Calculated properties

At the HSE06 level, Ag2In2TeS3 in C2 shows a computed minimum direct energy gap of 1.32 eV.

At the r²SCAN level, Be4O7Se in P1, No. 1 shows a shear elastic modulus of 52 GPa and a Young modulus of 130 GPa.

At the HSE06 level, CaNaKSiS4 in P21212, No. 18 shows an average volume per atom of 23.5 Å³/atom.

According to Boltzmann equation in PET-MAD, on a structure that the potential relaxed and DFT didn't, CaPdO2 in C2/m (temperature: 300) has a MLIP-BTE fraction of phonon thermal conductivity arising from intermode tunneling at 300 K of 0.60 %, a MLIP-BTE ratio of four-phonon to total scattering for heat-conducting modes at T = 300 K of 4.8 %, a mean free path above which phonons carry half of the heat at 300 K (Boltzmann transport, machine-learned potential) of 44.1 nm, a κph(300 K) along a from Boltzmann transport with a machine-learned force field of 10.33 W/(m·K), a BTE-calculated LTC along the b axis at 300 K using a machine-learning force field (MLFF) of 37.33 W/(m·K) and a lattice thermal conductivity along [001] at 300 K obtained by solving the BTE with MLIP force constants of 15.06 W/(m·K).

According to Eliashberg theory (on r²SCAN's linear response, with PBEsol's spin-orbit correction), RuNi2NbTa2B4 in Pmm2, No. 25 (spin-orbit: if heavy) has a Tc from the isotropic Eliashberg equations using r2SCAN with any SOC correction applied of 10.5 K, an anisotropic Eliashberg Tc (r2SCAN, with any spin-orbit correction) of 11.1 K, a λep (r2SCAN, with any SOC correction) of 1.10, a logarithmic average phonon frequency ω_log in r2SCAN, including any spin-orbit correction of 13.9 meV, an electronic heat capacity coefficient calculated with r2SCAN, after any correction for spin-orbit interaction of 27.32 mJ/(mol K²) and a London magnetic penetration depth of the defect-free crystal (r2SCAN plus any SOC correction) of 110 nm.

At the r²SCAN level, the (11-23) surface plane of TiCo3Ni3Li2O9 in P31m, No. 157 (remark: may be polar) shows a surface energy of 1.26 J/m^2.

At the HSE06, with r²SCAN's spin-orbit correction level, cubic spinel zinc orthogermanate in Fd-3m, No. 227 (wavelength: 266, thickness: 1200, diameter: 40, bias: 3, gap: HSE06, bands: semilocal) shows a computed energy gap of the photodiode's absorbing layer of 3.46 eV.

At the r²SCAN+U level, Mo3Zn2O8 in P63mc, No. 186 shows a shear elastic modulus of 75 GPa and a Young modulus of 200 GPa.

According to r²SCAN, pyrochlore La2Ti2O7 in Fd-3m has a shear elastic modulus of 94 GPa and a Young modulus of 243 GPa.

According to r²SCAN, for the best-conducting or the mean polarisation, spinel Zr2MgS4 has a lowest plasmon energy for the most conductive or the average polarisation of 1.65 eV.

According to HSE06, ordered Mg0.5Zn0.5S in Pmc21, No. 26 has a formation enthalpy of -1.26 eV atom⁻¹.

At the HSE06 level, bismuth iron chromium oxide in R3, No. 146 shows a magnetic moment per atom of 0.20 μB/atom.

At the G₀W₀@r²SCAN, with spin-orbit coupling where it matters, at 300 K level, SnTi3Zr2Ra6O18 in P-3m1, No. 164 (start: r²SCAN, carriers: holes) shows a G0W0 hole density-of-states effective mass of 1.53 m0.

According to r²SCAN, the (21-30) surface of LuCuO2 in P63/mmc has a surface energy of 1.12 J/m^2.

According to r²SCAN, with independent particles, La4CaN4 in I4/m, No. 87 has an extinction coefficient k of the film at 365 nm of 1.19 and a film refractive index at 365 nm of 2.37.

At the HSE06 level, SrRu2H6 in Pnma shows a magnetic moment per atom of 0.00 μB/atom.